First-principles data

[r2SCAN meta-GGA] tin at the Σ5 (210)[001] symmetric tilt grain boundary in fcc iridium, substituting for Ir 2.8 Å from the boundary plane, one solute atom per 0.83 nm² (remark: this method missed its lab check): segregation energy from a substitutional site in bulk Ir (negative if bound) = -0.30 eV